Calculated properties

Compound  Space group  Case  Method  Tensile surface stress averaged over directions [N/m]
α-MoB₂(0001)  P6/mmm, hexagonal  outermost layer half a plane of Mo, subsurface 2 B  r2SCAN  -4.1